{"compound": "SnGeSeTe", "space_group": "R3m", "system": "+3% biaxial strain in the (0001) plane, other dimensions held", "method": "DFT-PBEsol", "energy difference ΔE with respect to the unstrained lattice [meV per atom]": 15.78, "mean biaxial stress (tension positive) [GPa]": 3.105}
{"compound": "Hf3VCN3", "space_group": "I4mm", "system": "+0.5% biaxial strain in the (001) plane", "method": "PET-OMat-S (machine-learned potential)", "energy difference ΔE with respect to the unstrained lattice [meV per atom]": 0.972, "mean biaxial stress (tension positive) [GPa]": 2.709}
{"compound": "rhombohedral PbAs₂S₂Te₂", "space_group": "R3̄m", "method": "DFT (LDA)", "K0 [GPa]": 51}
{"compound": "ZnO", "space_group": "F-43m", "system": "-0.5% biaxial strain in the (111) plane", "method": "LDA+U", "energy difference ΔE with respect to the unstrained lattice [meV per atom]": 0.605, "mean biaxial stress (tension positive) [GPa]": -1.491}
{"compound": "YAlInN3", "space_group": "P3m1", "method": "PET-MAD-S 1.6 (machine-learned potential)", "formation enthalpy [eV atom⁻¹]": -0.98}
{"compound": "Hf3TaTi2N6", "space_group": "C2/m", "method": "DFT-PBEsol", "volume per atom [A^3/atom]": 10.6}
{"compound": "cubic ordered AlSb₀.₂₅As₀.₇₅", "space_group": "P4̄3m", "system": "(001) biaxial strain, ε = +1.5%", "method": "MACE-MPA-0+D3(BJ) (machine-learned potential)", "remark": "without LO-TO splitting", "highest optical phonon frequency at Γ [cm-1]": 335}
{"compound": "monoclinic Sc₂AlN₃", "space_group": "C2/m", "method": "PET-OMat-S (machine-learned potential)", "shear modulus (VRH average) [GPa]": 146.6, "Hill Young's modulus EH [GPa]": 356.4}
{"compound": "tetragonal Sr₂RuSnO₆", "space_group": "P4/mbm", "method": "DFT-PBEsol", "crystallographic density Dx [g/cm^3]": 6.521, "mean NN distance [Å]": 2.115, "a-axis length [Å]": 5.519, "lattice constant c [Å]": 8.211}
{"compound": "rhombohedral CoNi₃Si₄", "space_group": "R3", "system": "+2% (0001) biaxial strain, out-of-plane dimension fixed", "method": "DFT-PBE", "mean NN distance [Å]": 2.381, "shortest Co–neighbor distance in the first coordination shell [Å]": 2.324, "longest Co–X distance (X = first-shell neighbor) [Å]": 2.448}
{"compound": "SnC", "space_group": "R3m", "method": "DFT-PBEsol", "volume per atom [A^3/atom]": 15.9}
{"compound": "SnBi2Sb2Te7", "space_group": "P-3m1", "method": "PBE+D3(BJ)", "K0 [GPa]": 41}